Computed values

interstitial H atom near the interface of a GeO2 layer on Ge(110), distance to interface 2 = 1.8 Å, in a-GeO2, CN(O) = 1 at q = +1, CN(O) = 1 at q = -1; HSE06 (remark: one site in one model; the H stays a proton, with its electrons on the stack's own atoms; its depth differs with its charge; this method missed its lab check); disproportionation energy U_eff for 2 D^q → D^(q+1) + D^(q−1), q = 0 -0.42 eV
missing O atom near the interface of SiO2 on a relaxed Si0.25Ge0.75(001) substrate, d = 3.1 Å from interface 1 into a-SiO2, local coordination 2 × Si; TASK (remark: one site in one model; not converged with the cell's size; the same calculation in HSE06 missed its lab check); disproportionation energy U_eff for 2 D^q → D^(q+1) + D^(q−1), q = +1 -1.78 eV
interstitial-type F defect near the boundary of non-crystalline HfO2 on non-crystalline In3GaZn2O8, distance to interface 2 = 0.6 Å, in a-HfO2, CN(Hf) = 1 at q = +1, CN(Hf) = 2 at q = -1; HISS (remark: one site in one model; includes a wider rearrangement of the stack; involves a charge at which the stack's own anions bond to each other; not converged with the cell's size; the same calculation in HSE06 missed its lab check); disproportionation energy U_eff for 2 D^q → D^(q+1) + D^(q−1), q = 0 -0.79 eV
V_Al near the interface of coherently strained Al0.25Ga0.75N on GaN(0001), depth 4.2 Å in Al0.25Ga0.75N from interface 1, GaN Ga-face (0001) contacting Al0.25Ga0.75N, bonded to 4 N; HISS (remark: one site in one model; the defect moves or rebonds away from this site; the same calculation in HSE06 missed its lab check); disproportionation energy U_eff for 2 D^q → D^(q+1) + D^(q−1), q = +3 1.00 eV
hydrogen interstitial near the interface between orthorhombic HfO2(100) and amorphous SiO2, depth of 6.4 Å in amorphous SiO2 from interface 1, 1 O neighbor(s) in charge state +1, 1 Si neighbor(s) in charge state -1; TASK (remark: one site in one model; the H stays a proton, with its electrons on the stack's own atoms; its depth differs with its charge; the same calculation in HSE06 missed its lab check); disproportionation energy U_eff for 2 D^q → D^(q+1) + D^(q−1), q = 0 -0.49 eV
Sn on Si's site near the interface of SiO2 on Si0.75Ge0.25(001) strained to Si, 1.1 Å into the amorphous SiO2 from interface 1, at a site bonded to 4 O; HSE06 (remark: one site in one model; this method missed its lab check); disproportionation energy U_eff for 2 D^q → D^(q+1) + D^(q−1), q = -1 -1.23 eV
an O vacancy near the interface of SiO2 on the polar faces of Al0.25Ga0.75N, 1.8 Å into the amorphous SiO2 from interface 2, the N face, (000-1), of Al0.25Ga0.75N against SiO2, at a site bonded to 1 Ga + 1 Si; r2SCAN (remark: one site in one model; the defect moves or rebonds away from this site; not converged with the cell's size; the same calculation in HSE06 missed its lab check); disproportionation energy U_eff for 2 D^q → D^(q+1) + D^(q−1), q = +1 -1.59 eV
near-interface V_C at Al2O3/4H-SiC(0001), interface 1: Al2O3 on Si-face 4H-SiC(0001), depth in SiC: 4.0 Å, nearest neighbors of site: 4 Si; HSE06 (remark: one site in one model; this method missed its lab check); disproportionation energy U_eff for 2 D^q → D^(q+1) + D^(q−1), q = +1 0.07 eV; disproportionation energy U_eff for 2 D^q → D^(q+1) + D^(q−1), q = 0 1.21 eV; disproportionation energy U_eff for 2 D^q → D^(q+1) + D^(q−1), q = -1 0.02 eV